ωB97M-V/SMD//B3LYP-D4 run on third transition state in the aqueous cleavage of the Si-Si bond of Si(SiH3)(OH)2-SiH3 (a cluster model of silicon) by F⁻, 4 further explicit waters, etchant at 1 mol/L, associative path; at this point: H transfer finished: IAO charge on the central Si atom = 1.59 e, net atomic charge of the leaving Si from IAO population analysis = -0.07 e
ωB97M-V/SMD//B3LYP-D4 run on third transition state in the aqueous cleavage of the Si-Si bond of Si(OH)F-Si on an edge of a ten-atom cage cut from silicon and capped with H, as on a (100) face (a cluster model of silicon) by HF2⁻ with NH4⁺, 3 further explicit waters, etchant at 1 mol/L, its parts already together, associative path; at this point: 2 H transfers finished: IAO charge on the central Si atom = 1.64 e, net atomic charge of the leaving Si from IAO population analysis = -0.30 e
ωB97M-V/SMD//B3LYP-D4 run on second intermediate in the aqueous cleavage of the Si-Si bond of SiH3-SiH3 (a cluster model of silicon) by F⁻, 4 further explicit waters, etchant at 1 mol/L, associative path; at this point: with the bond broken and a new group on the center finished: IAO charge on the central Si atom = 1.06 e, net atomic charge of the leaving Si from IAO population analysis = -0.30 e, WBI(Si–F, new bond) = 0.54
ωB97M-V/SMD//B3LYP-D4 run on third transition state in the aqueous cleavage of the Si-Si bond of SiH(OH)2-SiH3 (a cluster model of silicon) by HF2⁻ with NH4⁺, 3 further explicit waters, etchant at 1 mol/L, its parts already together, associative path; at this point: 3 H transfers finished: IAO charge on the central Si atom = 1.71 e, net atomic charge of the leaving Si from IAO population analysis = -0.12 e
ωB97M-V/SMD//B3LYP-D4 run on third transition state (TS3) on the pathway in which HF₂⁻ attacks Si(GeH₃)(SiH₃)(OH)-GeH₃ (a cluster representing SiGe) in water and cleaves its Si–Ge bond, 3 further explicit waters, etchant at 1 mol/L, associative path; at this point: H transfer finished: IAO charge on the central Si atom = 1.13 e, net atomic charge of the leaving Ge from IAO population analysis = -0.11 e
ωB97M-V/SMD//B3LYP-D4 run on solvated second intermediate (INT2) in OH⁻ cleavage of the Si-Si bond of cluster SiH(SiH₃)₂-SiH₃ (Si model) in aqueous solution, 2 further explicit waters, etchant at 1 mol/L, associative path; at this point: with the bond broken and a new group on the center finished: IAO charge on the central Si atom = 0.67 e, net atomic charge of the leaving Si from IAO population analysis = -0.23 e, WBI(Si–O, new bond) = 0.75
ωB97M-V/SMD//B3LYP-D4 run on the third transition state in the aqueous cleavage of the Si-Si bond of Si(OH)2-Si on an edge of a ten-atom cage cut from silicon and capped with H, as on a (100) face (a cluster model of silicon) by HF2⁻ with NH4⁺, 3 further explicit waters, etchant at 1 mol/L, its parts already together, associative path; at this point: 3 H transfers finished: IAO charge on the central Si atom = 1.61 e, net atomic charge of the leaving Si from IAO population analysis = -0.23 e
ωB97M-V/SMD//B3LYP-D4 run on the second intermediate in the aqueous cleavage of the Si-Si bond of SiH(OSiH3)(SiH3)-SiH3 (a cluster model of silicon's native oxide) by OH⁻ with N(CH3)4⁺, 3 further explicit waters, etchant at 1 mol/L, its parts already together, associative path; at this point: with the bond broken and a new group on the center finished: IAO charge on the central Si atom = 1.19 e, net atomic charge of the leaving Si from IAO population analysis = -0.25 e
ωB97M-V/SMD//B3LYP-D4 run on second intermediate in the aqueous cleavage of the Si-Si bond of Si(OH)3-Si(SiH3)2GeH3 (a cluster model of SiGe) by OH⁻, 3 further explicit waters, etchant at 1 mol/L, associative path; at this point: with the bond broken and a new group on the center finished: IAO charge on the central Si atom = 1.94 e, net atomic charge of the leaving Si from IAO population analysis = -0.51 e